We ran GGA-PBEsol on N substituting for C (site 1 of 2) in Si5C3Ge2 in I-4m2 (6.67% N) and found that its a-axis length is 3.336 Å, its c lattice constant is 24.82 Å, its doped-site bond distance d_avg, averaged over the 4 nearest neighbours is 1.933 Å and its atomic volume change ΔΩ/Ω0 is 0.253 %.